formula	space group	functional	result
BaNiPuO₆	P2₁/c	r2SCAN+U	E_f -2.25 eV/atom
EuMn₂O₃	P3̄m1	r2SCAN+U	atomic volume 12.5 Å^3/atom
Sc₃Rh₂Ga₄	C2/m	r²SCAN	E_f -0.84 eV/atom
NiRhSe₆	P1̄	HSE	magnitude of the largest Se magnetic moment within atomic spheres 0.20 μ_B
C₁₀H₁₆Cl₂Si₂	P2₁/c	r2SCAN+rVV10	electron band mass 15.00 m_0
C₆H₄CuN₄O₂	P2₁/c	r2SCAN+rVV10	shortest C–H distance 1.08 Å; minimum N–N interatomic distance 1.15 Å; shortest C–O distance 1.24 Å; shortest C–N distance 1.34 Å; minimum C–C interatomic distance 1.38 Å; shortest Cu–O distance 1.95 Å
Cs₂HgU₂Te₆	C2/m	r2SCAN+rVV10	absolute value of the spin moment μ_S at the U site (SOC included) 2.07 μ_B; total spin mag. moment incl. SO coupling 3.83 μB per formula unit
wolframite-type NaScW₂O₈	-	r²SCAN	calculated E_g 3.68 eV
CoNiPt₂	P4/mmm	r²SCAN	shear modulus of elasticity 105 GPa; modulus of elasticity 272 GPa; ν 0.30; volumetric mass density 15.9 g/cm^3; bulk modulus under hydrostatic loading 227 GPa; universal anisotropy index A^U 0.55
NaCmCl₄	P1̄	r2SCAN+rVV10	Bader volume averaged over Na sites 9.5 Å3; mean atomic basin volume of curium from Bader analysis 18.9 Å3; Bader volume averaged over Cl sites 30.9 Å3
K₄LaNp₃S₈	R3̄m	r2SCAN+rVV10	electron occupation of the 3p subshell per potassium atom 6.0; centroid of the occupied K 3p PDOS (E_VBM = 0) -14.50 eV; electron occupation of the 5d subshell per lanthanum atom 1.8; electron occupation of the 4f subshell per lanthanum atom 0.2; centroid of the occupied La 4f PDOS (E_VBM = 0) -2.57 eV; electron occupation of the 6d subshell per neptunium atom 1.9
Sr₂LaSnSe₅	Cmc2₁	r2SCAN+rVV10	E_f -1.76 eV/atom
Y₂CoPd	P4/mmm	r²SCAN	elastic tensor component C11 152 GPa; elastic tensor component C12 56.0 GPa; elastic tensor component C13 51.8 GPa; elastic tensor component C33 152 GPa; elastic tensor component C44 36.5 GPa; elastic tensor component C66 42.0 GPa
PdPtCuAu	P4mm	HSE	calculated E_g 0.00 eV
SrBiBS4	P21/m	r²SCAN	electron occupation of the 6s subshell per bismuth atom 2.0; centroid of the occupied Bi 6s PDOS (E_VBM = 0) -9.77 eV; electron occupation of the 6p subshell per bismuth atom 2.1; electron occupation of the 2p subshell per boron atom 2.3; electron occupation of the 3p subshell per sulfur atom 4.7; centroid of the occupied S 3p PDOS (E_VBM = 0) -2.27 eV
Y4GeAsTe2	P2/m	r2SCAN+rVV10	elastic tensor component C44 59.4 GPa; elastic tensor component C55 59.4 GPa; elastic tensor component C66 48.6 GPa; elastic tensor component C15 -19.6 GPa; elastic tensor component C25 19.3 GPa; elastic tensor component C35 -0.3 GPa